First-principles data

A Si vacancy (charge +1; spin moment 1 μB; 6.8 Å into the 4H-SiC from the interface; nearest its centre are C at 0.5 Å, C at 1.7 Å and C at 1.7 Å) in a stack of SiO2/4H-SiC(11-20) was studied in PBEsol on HSE06 geometries (remark: atoms' shifts narrowly missed their lab check; one small model of the interface; atoms move off their sites), where its initial-state Si 2p binding-energy shift caused by the defect (mean over 2 atoms 3.1 Å from the defect's centre, the higher in value of 2 sorts there) equals 0.95 eV, its initial-state C 1s binding-energy shift caused by the defect (one atom 3.1 Å from the defect's centre) equals 0.55 eV and its initial-state Si 2p binding-energy shift caused by the defect (one atom 3.2 Å from the defect's centre) equals 0.80 eV.